First-principles data

Q: What does DFT-PBEsol give for CoPt2Ni(110) (Pmm2) (film 6.5 angstroms in thickness)?
A: The WF is 5.47 eV.

Task: estimate the optPBE-vdW result for BaTiO3 (C2221) (remark: doubtful: it includes the strain energy of another functional's geometry).
Answer: formation energy per atom -3.38 eV per atom
When BaTiO3 (P4mm) is measured, the formation enthalpy is -1659.8 kJ/mol (298 K).

Q: What does PET-MAD-S 1.6 (machine-learned potential) give for ordered TaW0.5Mo0.5 (P4/mmm)?
A: The elastic stiffness constant C44 is 63.26 GPa, the Voigt-Reuss-Hill Poisson ratio ν_VRH is 0.341, the polycrystalline longitudinal sound velocity is 4.123 km/s, the transverse acoustic velocity vT in polycrystalline form is 2.025 km/s and the Debye temperature from elastic constants is 264.1 K.

Task: estimate the DFT-PBEsol result for SrRhGa (P4/nmm).
Answer: bulk modulus B0 41 GPa

Task: estimate the rMS-RPBEl result for a neutral arsenic vacancy (V_As) in Ga3AlP2As2 (Fmm2) (vs. pure elements, 32 atoms/cell) (remark: doubtful: it includes the strain energy of another functional's geometry).
Answer: formation energy E_f 3.31 eV

Task: estimate the MS-B86bl result for Nb2Mo(001) (I4/mmm) (film 14.6 angstroms in thickness).
Answer: WF 3.61 eV

Q: What does DFT (LDA) give for Ag3AuIn4O8 (R-3m)?
A: The conduction-band effective mass is 0.82 m₀.

Q: What does optB88-vdW give for substitutional thallium on the indium site (Tl_In) in Ba2Mg4InGa3 (P-4m2) (1 of 4 replaced)?
A: The electronic density of states near the Fermi level (within about 0.4 eV) is 0.639 states/eV per atom.

Task: estimate the BEEF-vdW result for a neutral N interstitial in TiPdIn (P63/mmc) (36-atom cell).
Answer: electronic density of states near the Fermi level (within about 0.4 eV) 0.721 states/eV per atom

Task: estimate the DFT-r2SCAN result for Fr2TlTaO4 (Imm2).
Answer: formation energy per atom -2.19 eV per atom

Q: What does r²SCAN+D3(BJ) give for ZnGePAs (Cc)?
A: The calculated smallest valence-to-conduction band gap at the same k-point is 1.326 eV.

Task: estimate the DFT-r2SCAN result for the (10-11) surface of Ba4Zn2In (R-3m) (4.9 Å film).
Answer: electronic density of states near the Fermi level (within about 0.2 eV) 1.218 states/eV per atom

Q: What does DFT-PBEsol give for ScZnSn (Pnma) (remark: without LO-TO splitting)?
A: The top zone-centre optical mode is 222 cm⁻¹.

Task: estimate the WC result for Zn3HgV4O14 (C2).
Answer: calculated Eg 1.93 eV

Q: What does DFT-PBEsol give for AcZnAsO (P4/nmm)?
A: The lowest q = 0 optical phonon frequency ν_opt (minus sign if imaginary) is 58.14 cm⁻¹.

Q: What does LAK give for W2Co3CuNi2 (C2) (remark: doubtful: it includes the strain energy of another functional's geometry)?
A: The ΔH_mix relative to W2Co3Ni3 (R32) and W2Co3Cu3 (R32) is -9.718 meV atom⁻¹.

Q: What does DFT-PBEsol give for In2Se (Cmcm)?
A: The volume per atom is 25.9 Å³ per atom.

Task: estimate the HISS result for the (10-10) surface of CoIn8 (P-62m) (20.2 Å film).
Answer: electronic density of states near the Fermi level (within about 0.2 eV) 0.375 states/eV per atom

Task: estimate the mBEEF result for Ag2HgGeS3Te (Cm).
Answer: conduction-band effective mass 0.10 m₀

Task: estimate the DFT-PBEsol result for a (001) surface slab of SrPd5Bi2 (about 12 Å thick, orientation given in the ordered crystal's axes, with arsenic in place of the outermost bismuth).
Answer: WF 4.79 eV

Task: estimate the r²SCAN+SOC result for substitutional nitrogen on the carbon site (N_C) (next to 6 Zr) in ordered Hf0.25Zr0.75C (R-3m) (1 of 16 replaced).
Answer: electronic density of states near the Fermi level (within about 0.4 eV) 0.136 states/eV per atom

Q: What does HISS give for Mg7In (C2/m)?
A: The electronic density of states near the Fermi level (within about 0.4 eV) is 0.346 states/eV per atom.

Task: estimate the DFT-r2SCAN result for a (001) surface slab of MgZrSn (thickness ≈ 8 Å, indices referred to the ordered cell).
Answer: WF 4.20 eV

Q: What does DFT-r2SCAN give for a neutral Ag vacancy (12-fold site) in CaAg4P2 (Cmmm) (35-atom cell, from the pure elements)?
A: The formation energy E_f is 0.43 eV.

Task: estimate the DFT-PBEsol result for a neutral C vacancy (next to 3 Nb and 3 Ta) in TiTa2NbC3 (R3m) (28-atom cell, from the pure elements).
Answer: formation energy E_f 1.93 eV

Q: What does PBEsol+SOC give for VSCl (C2/m)?
A: The electronic density of states near the Fermi level (within about 0.2 eV) is 0.663 states/eV per atom.

Task: estimate the TASK result for NaP(001) (P212121) (film 5.0 angstroms in thickness) (remark: doubtful: the result may have an error that comes from the set-up or the analysis).
Answer: calculated smallest valence-to-conduction band gap at the same k-point 2.114 eV

Task: estimate the DFT-HSE06 result for a neutral antimony vacancy (V_Sb) (next to 4 In) in In3GaPSb3 (R3m) (32-atom supercell).
Answer: electronic density of states near the Fermi level (within about 0.4 eV) 0.118 states/eV per atom

Q: What does r²SCAN-L give for a neutral selenium vacancy (V_Se) (site 2 of 3) in TiSn3S5Se3 (P1) (vs. pure elements, 24 atoms/cell) (remark: doubtful: it includes the strain energy of another functional's geometry)?
A: The formation energy E_f is 1.30 eV.

Q: What does DFT-r2SCAN give for Ir3Co4 (I4/mmm)?
A: The unit-cell parameter a is 2.724 Å, the c is 23.55 Å, the density is 15.43 g/cm³, the mean NN distance is 2.493 Å and the shortest interatomic distance d_min is 2.404 Å.

Task: estimate the DFT-r2SCAN result for a neutral magnesium self-interstitial (Mg_i) in Mg4Pd2Sn5 (P2/m) (33-atom supercell).
Answer: displacement d_max of the most displaced host atom 0.411 Å

Q: What does DFT-HSE06 give for Ir5Co4 (I4/mmm) (remark: not the ground state)?
A: The electronic density of states near the Fermi level (within about 0.2 eV) is 0.666 states/eV per atom, the spin polarization P close to the Fermi level is -8.40 % and the largest single-site spin moment (m_max) is 2.301 μB.